At the r2SCAN level, an In atom (bonded to 6 O at 2.11 to 2.24 Å) in low-density amorphous InGaZnO4 (5.53 g/cm³) (melt-quench model no. 8, without defects) (remark: such values missed their lab check, which had only other elements; a learned potential made the glass) shows a ¹¹⁵In quadrupolar coupling constant C_Q of 146 MHz and a quadrupolar asymmetry of 0.50.
According to LAK on r²SCAN geometries, an In atom (bonded to 5 O; to 6 O without the defect; 2.34 Å from the defect) at an O vacancy (charge 0; the missing O was bonded to 2 In and 2 Zn; nearest metals Zn at 1.7 Å, In at 1.7 Å, In at 2.3 Å, Zn at 3.0 Å and Ga at 3.5 Å) in amorphous In-Ga-Zn oxide (In:Ga:Zn = 1:1:2) (remark: such values missed their lab check, which had only other elements; a learned potential made the glass; the structure isn't a minimum in HSE06) has a ¹¹⁵In quadrupolar coupling constant C_Q of -231 MHz.
At the r2SCAN level, an In atom (bonded to 6 O; 3.53 Å from the defect) at an O vacancy holding two H (charge +2; as one H on metal and a hydroxyl; the missing O was bonded to 1 In and 3 Zn; nearest metals Zn at 1.9 Å, Zn at 2.0 Å, Zn at 2.4 Å, In at 2.6 Å and Ga at 3.1 Å) in non-crystalline In–Ga–Zn oxide with [In]:[Ga]:[Zn] = 1:1:4 (remark: such values missed their lab check, which had only other elements; a learned potential made the glass) shows a ¹¹⁵In quadrupolar coupling constant C_Q of 109 MHz and a quadrupolar asymmetry of 0.45.
According to HSE06 on r²SCAN geometries, an In atom (bonded to 6 O; 2.56 Å from the defect) at interstitial H (charge +1; as a hydroxyl; nearest metals In at 2.3 Å, Zn at 2.5 Å, In at 2.6 Å, Zn at 3.0 Å and In at 3.1 Å) in amorphous In-Ga-Zn oxide (In:Ga:Zn = 2:1:3) (remark: such values missed their lab check, which had only other elements; a learned potential made the glass) has a ¹¹⁵In quadrupolar coupling constant C_Q of -84 MHz.
According to r2SCAN, an In atom (bonded to 5 O; 3.22 Å from the defect) at an O vacancy (charge +2; the missing O was bonded to 3 In and 1 Ga; nearest metals In at 2.0 Å, In at 2.4 Å, In at 2.7 Å, Ga at 2.9 Å and In at 3.2 Å) in non-crystalline In–Ga–Zn oxide with [In]:[Ga]:[Zn] = 4:2:3 (remark: such values missed their lab check, which had only other elements; a learned potential made the glass) has a ¹¹⁵In quadrupolar coupling constant C_Q of -210 MHz and a quadrupolar asymmetry of 0.36.
At the HSE06 on r²SCAN geometries level, an In atom (with a share of the trapped electrons; neighbours O at 2.15, 2.16, 2.22 and 2.31 Å; nearest metal In at 2.82 Å; 2.38 Å from the defect) at interstitial H (charge -1; as a hydroxyl; nearest metals Zn at 2.3 Å, In at 2.4 Å, In at 2.7 Å, In at 2.8 Å and In at 3.0 Å) in non-crystalline In–Ga–Zn oxide with [In]:[Ga]:[Zn] = 3:1:2 (remark: such values missed their lab check, which had only other elements; a learned potential made the glass; metals trap two of the electrons, and in HSE06 such forms are almost never as stable as charge +1; includes a lasting rearrangement of the glass) shows a ¹¹⁵In quadrupolar coupling constant C_Q of 235 MHz and a quadrupolar asymmetry of 0.43.
According to r2SCAN, an In atom (neighbours O at 2.11, 2.16, 2.17, 2.17 and 2.23 Å; H at 2.00 Å; nearest metal In at 3.19 Å; 2.0 Å from the defect) at an O vacancy holding two H (charge 0; as two H on metals; the missing O was bonded to 4 In; nearest metals In at 2.1 Å, In at 2.2 Å, In at 2.3 Å, In at 2.3 Å and In at 3.4 Å) in non-crystalline In–Ga–Zn oxide with [In]:[Ga]:[Zn] = 10:1:1 (remark: such values missed their lab check, which had only other elements; a learned potential made the glass) has a ¹¹⁵In quadrupolar coupling constant C_Q of 77 MHz and a quadrupolar asymmetry of 0.60.
According to LAK on r²SCAN geometries, an In atom (neighbours O at 2.12, 2.15, 2.17, 2.17, 2.18 and 2.20 Å; nearest metal In at 3.15 Å; 2.85 Å from the defect) at interstitial H (charge +1; as a hydroxyl; nearest metals In at 2.5 Å, In at 2.6 Å, In at 2.7 Å, In at 2.7 Å and In at 2.7 Å) in amorphous In2O3 (remark: such values missed their lab check, which had only other elements; a learned potential made the glass) has a ¹¹⁵In quadrupolar coupling constant C_Q of -101 MHz and a quadrupolar asymmetry of 0.45.